Calculated properties

r²SCAN predicts that neutral interstitial Ti (Ti_i) in Ti5Ge2Sb (space group I4/mcm) (periodic cell with 32 atoms) has a max. displacement of host atoms of 0.735 Å. PBEsol predicts that LaRhPtAl2 (space group P4/nmm) has an average DOS within approximately ±0.4 eV of the Fermi level of 0.581 states/eV per atom.